DFT results

1. rhombohedral In₄NSb₃ (R3m), at 6 GPa: GAM mean density of states in a window of roughly ±0.2 eV centred on E_F 0.178 states/eV per atom
2. Co5Fe2 (C2/m): DFT (r2SCAN) (remark: doubtful: it includes the strain energy of another functional's geometry) heat of formation -0.01 eV/atom